Formula & Space group & Case & Functional & Surface relaxation Δz of the outer Br atoms (relative to the slab center, outward positive) [Å] \\
\hline
Pb$_{2}$As$_{3}$O$_{6}$Br (0 0 1) surface & P2$_{1}$/m & Br termination above As & r²SCAN & -0.14 \\